Formula & Space group & Method & E$_{form}$ [eV per atom] \\
\hline
GaNaZn & Cmcm & DFT (r2SCAN) & -0.11 \\